Computed values

With PBEsol on HSE06 geometries, we obtain for Mg on Al's site next to a vacancy of Al in wurtzite AlN (P63mc) (charge 0, spin 1, about Cs symmetry, nucleus: Al with 4 N at 1.87 to 1.88 Å, 3.81 Å from the atom with the most spin, mean of 2 alike) (remark: the ground state is unsure; may be spin-contaminated) a quadrupole coupling eQVzz/h of ²⁷Al of 2.95 MHz and a net spin on the atom (in its Voronoi cell) of 0.002 electrons. With PBEsol on HSE06 geometries, we obtain for an interstitial Pt atom in alpha-Al<sub>2</sub>O<sub>3</sub> (charge +1, spin 1/2, about C1 symmetry, nucleus: Al with 4 O at 1.75 to 1.95 Å and 1 Pt at 2.19 Å, 2.19 Å from the atom with the most spin) a quadrupole coupling eQVzz/h of ²⁷Al of -13.5 MHz and a net spin on the atom (in its Voronoi cell) of -0.010 electrons.